First-principles data

Formula, Space group, System, Theory, Remark, Result
amorphous In-Ga-Zn oxide (In:Ga:Zn = 2:1:2), -, "O atom (bonded to 2 In, 1 Ga and 1 Zn; 3.53 Å from the defect) at interstitial H (charge -1; as a hydroxyl; nearest metals Zn at 2.6 Å, Zn at 2.7 Å, In at 2.7 Å, Ga at 3.0 Å and Zn at 3.2 Å)", HSE06 on r2SCAN geometries, "such values missed their lab check; a learned potential made the glass; it may ionize in a larger cell; metals trap two of the electrons, and in HSE06 such forms are almost never as stable as charge +1; includes a lasting rearrangement of the glass", ¹⁷O QCC (C_Q) -3.07 MHz
Ti(CH₃)Cl₃* → Ti(CH₃)Cl₂* + Cl* on Al-terminated Al₃Ti(110) with 17.1 Al/nm² preadsorbed, -, 1.4 nm² cell, optB88-vdW//rev-vdW-DF2, the same calculation in rev-vdW-DF2 missed its lab check on clean surfaces' barriers; the clean surface was searched harder than the layer; DFT didn't follow the whole path; it binds differently on the clean surface, "TS energy shift, covered minus clean surface, gas-referenced 1.23 eV"
alpha-quartz GeO2, P3121, "interstitial Cl, in the lowest form on its migration path", DFT-HSE06, not checked against measurements, "minimum principal component of the elastic dipole tensor, charge state +1, Fermi level at the valence band maximum (positive for expansion) 2.6 eV; second-largest principal value of the elastic dipole tensor Pij at q = +1 with the Fermi level at the valence band edge (positive sign for expansion) 3.3 eV; P_max(q = +1, EF = E_VBM), largest eigenvalue of the elastic dipole tensor (positive = expansion) 5.6 eV"
α-cristobalite SiO₂(101) surface with 4.9 single silanol groups per nm², -, "band of the O-H stretch of OH bonded to Hf (one mode per cell) at the reacting site after the step O-Hf(OMe)3* + H2O → O-Hf(OH)(OMe)2* + MeOH (earlier: Hf(OMe)4 monomer binds at O-H and loses OMe as MeOH), 1.6 nm² cell", r2SCAN+rVV10, such values missed their lab check in r2SCAN+rVV10; the product may have lower forms, harm. freq. 3814 cm-1; Morse-estimated fundamental ν01 3630 cm-1; ν̃_harm with H replaced by ²H 2776 cm-1
ZrN(100) + 4.8 O/nm² (adsorbed on the bare surface), -, "removal of one surface atom as ZrO2(g), 0.84 nm² cell", rev-vdW-DF2//r2SCAN+rVV10, "not checked against measurements; a rebuilt layer, which a real surface needn't reach; an upper bound", "lowest-energy removal cost among the sites examined, any ligands taken off the surface 10.40 eV"
amorphous ternary oxide containing gallium and zinc in a mole ratio of 1 to 1, -, "O atom (neighbours Ga at 1.83 Å (which has 4 O), Zn at 1.92 Å (3 O), Zn at 1.92 Å (4 O); 2.86 Å from the defect) at an O vacancy (charge 0; the missing O was bonded to 1 Ga and 2 Zn; nearest metals Ga at 1.5 Å, Zn at 1.6 Å, Zn at 1.7 Å, Zn at 3.5 Å and Zn at 3.6 Å)", LAK with a full core hole on r2SCAN geometries, such values missed their lab check; a learned potential made the glass, oxygen K-edge absorption threshold shift ΔE relative to the same atom in the absence of the defect -0.19 eV; O K-edge NEXAFS centroid shift referenced to the same atom without the defect 0.02 eV
amorphous ternary oxide containing gallium and zinc in a mole ratio of 1 to 5, -, "Zn atom (bonded to 4 O; 3.81 Å from the defect) at an O vacancy with one H 2.1 Å away (charge -1; as H on metal; the missing O was bonded to 1 Ga and 2 Zn; the metals nearest to the vacant site are Ga at 1.4 Å, Zn at 1.7 Å, Zn at 1.7 Å, Zn at 2.9 Å and Ga at 3.2 Å)", DFT-r2SCAN, "not checked against measurements; a learned potential made the glass; metals trap two of the electrons, and in HSE06 such forms are almost never as stable as charge +1; without the cell's charged background, about 0.2 eV higher per unit of positive charge; with the core hole its sign may differ", initial-state Zn 1s core-level binding energy shift relative to the Zn average in the defect-free film -0.12 eV; defect-induced initial-state shift in the Zn 1s binding energy of the same atom -0.02 eV
fluorinated (1̄11) facet of m-HfO₂ (θ_F = 18.3 nm⁻²), -, "surface F atom (bonded to Hf, and to Al of the adsorbate; 0.1 Å above the adsorbate-free surface's top heavy atom) beside intact adsorbed AlCl3, coverage 0.76 per nm²", r2SCAN+rVV10, "the surface is metastable, as it has a lower form; a bond of the surface opens", F-Hf bond distance 2.11 Å; F–Al bond length to the adsorbate 1.77 Å
rhombohedral InGaZnO₄ (R3m) with Te substituting for 11.1% of the In (1.4×10²¹ dopants per cm³), -, "crystal with Ga and Zn in separate layers, periodic array of neutral dopants, at the undoped r2SCAN lattice, site symmetry m, no spin-orbit coupling", LAK on r2SCAN geometries, "not checked against measurements; another form is close in energy, and other methods may prefer it", calculated mean energy of the in-gap impurity band above the valence band maximum 0.71 eV; calculated lower edge of the in-gap impurity band relative to the VBM 0.46 eV; calculated E_max(in-gap impurity band) − Ev 0.75 eV; in-gap impurity band (IB) occupancy 100 %; Te-projected weight of the in-gap impurity band 25 %; contribution of the atoms neighboring Te to the in-gap impurity band 58 %
the reaction (CH3)3CNH2* → (CH3)3CNH* + H* on Mo(110) precovered with 3.6 PF3 per nm², -, 1.12 nm² cell, r2SCAN+rVV10//rev-vdW-DF2, the same calculation in rev-vdW-DF2 missed its lab check on clean surfaces' barriers; any barrier to entering the layer is left out, ETS − E(gas-phase reactant) -1.01 eV
"O vacancy with one H inside, in amorphous SnZnO (cation ratio Sn:Zn = 1:1)", -, "charge -1, with H bonded to Zn at 1.73 Å, Zn at 1.86 Å, Zn at 2.13 Å, and 2.43 Å from the nearest O", DFT-r2SCAN, a learned potential made the glass; this method's wavenumbers just missed their lab check, "highest hydrogen mode frequency, harmonic 1202 cm-1; QTAIM charge of H -0.46 e"
ordered Hf₀.₅Zr₀.₅O₂, No. 7, "C-C pair (C_{O}–C_{O}), polar orthorhombic phase, Hf and Zr in alternate (001) planes, charge +4, at a 4-fold site of O, C1 symmetry", RPBE at r2SCAN's lattice, the structure may be metastable in r2SCAN, carbon–carbon bond distance in the defect centre 1.353 Å
wet-etch step in which HCl in water breaks the Ti-O bond of the TiO₂ cluster model Ti(OH)F₂-OTi(OH)₃, -, "3 further explicit waters, etchant at 1 mol/L, its parts already together, a path on which the metal first binds the new group", ωB97M-V/SMD//B3LYP-D4, "this method missed its lab check; the vibrations don't confirm a saddle; includes the metal's uptake of water; the metal may hold too few waters; forms with a further bridge, which can be much lower, were left out", TS1 electronic energy relative to the free reactants (Ti-Cl bond forms) -80.3 kJ mol⁻¹
TaSi₂, No. 180, "N at a vacancy trap on the Ta sublattice, N next to 4 Si, including the vacancy's formation, N taken from N2 gas, removed Ta referred to the pure element", PBEsol on rescaled r2SCAN geometries, not checked against measurements, heat of solution without zero-point correction 3.92 eV; heat of solution with the ZPE correction calculated in r2SCAN 3.94 eV
wurtzite AlN, P63mc, "Ge on Al's site next to a vacancy of N, charge -1, spin 1/2, about Cs symmetry, nucleus: N with 4 Al at 1.86 to 1.92 Å, 3.57 Å from the atom with the most spin, mean of 2 alike", r2SCAN on HSE06 geometries, this charge is never the stable one, ¹⁴N nuclear quadrupole coupling constant 0.25 MHz; site spin magnetisation (Voronoi-cell integration) 0.062 electrons
V_As–2H complex near the Al₂O₃/As-terminated In₀.₅Ga₀.₅As(001) interface, -, "1.1 Å into the In0.5Ga0.5As from interface 1, the upper As-terminated (001) face of In0.5Ga0.5As against Al2O3", DFT-r2SCAN, one site in one model; one charge is only metastable; the same calculation in HSE06 missed its lab check, "ε(+1/0) − E_VBM, In₀.₅Ga₀.₅As 0.66 eV; ε(+1/-1) − E_VBM, In₀.₅Ga₀.₅As 0.66 eV; ε(0/-1) − E_VBM, In₀.₅Ga₀.₅As 0.67 eV"